hybrid DFT (HSE06) run on Al on Hf's site near the interface of amorphous HfO2 on amorphous InGaZn4O7, 1.0 Å into the amorphous HfO2 from interface 1, at a site bonded to 5 O (remark: one site in one model; a metastable level; this method missed its lab check; includes rebonding) finished: vertical trap level ET − EV(a-InGaZn4O7) for charge 0 → -1 = 2.94 eV, structural relaxation energy after vertical charging, q = 0 to q = -1 = 1.91 eV, configuration coordinate displacement ΔQ for the 0/-1 transition = 8.5 amu^½ Å
hybrid DFT (HSE06) run on interstitial indium near the interface between amorphous Al2O3 and the underlying amorphous InGaZn4O7, 0.7 Å into the amorphous InGaZn4O7 from interface 2, bonded to 5 O at charge +3, bonded to 5 O at charge +1 (remark: one site in one model; one charge is only metastable; the glass itself may hold the carrier; includes a wider rearrangement of the stack; the defect moves or rebonds away from this site; this method missed its lab check; includes rebonding) finished: vertical trap level ET − EV(a-InGaZn4O7) for charge +1 → +2 = 1.46 eV, structural relaxation energy after vertical charging, q = +1 to q = +2 = 1.10 eV, configuration coordinate displacement ΔQ for the +2/+1 transition = 5.8 amu^½ Å